Compound, Space group, System, Theory, Lowest optical phonon at the zone centre (negative if imaginary) [cm⁻¹]
NbPtAl2, "P4/mmm, No. 123", -, DFT (PBEsol), 88.91
BaZnSi, "P-6m2, No. 187", -, HSE06 hybrid DFT, 98.87
CaIrSn, "P4/nmm, No. 129", -, r2SCAN meta-GGA, 86.32
Ag2Rh5, "I4/mmm, No. 139", "+3% uniaxial strain along [001], other dimensions held", r2SCAN meta-GGA, 56.28